Calculated properties

## tetragonal Ba₂SiSb₄ (space group I4̄2d), temperature: 300, carriers: electrons, doping: 19
r²SCAN results
thermoelectric power factor (PF) anisotropy ratio, best/worst axis, with electron doping optimised for the best axis (AMSET, T = 300 K): 1.6
peak dimensionless figure of merit for electron carriers at 300 K with an assumed phonon thermal conductivity κph: 0.26
electron DP constant: 1.8 eV
ion-clamped dielectric constant passed to AMSET: 13.7
low-frequency dielectric constant used as input to AMSET: 22.2

## InGaO3 (space group R3c), temperature: 300, carriers: electrons, doping: 19
r²SCAN results
thermoelectric power factor (PF) anisotropy ratio, best/worst axis, with electron doping optimised for the best axis (AMSET, T = 300 K): 1.1
peak dimensionless figure of merit for electron carriers at 300 K with an assumed phonon thermal conductivity κph: 0.10
electron DP constant: 7.3 eV
ion-clamped dielectric constant passed to AMSET: 4.3
low-frequency dielectric constant used as input to AMSET: 14.3
effective polar-mode energy Epo: 71 meV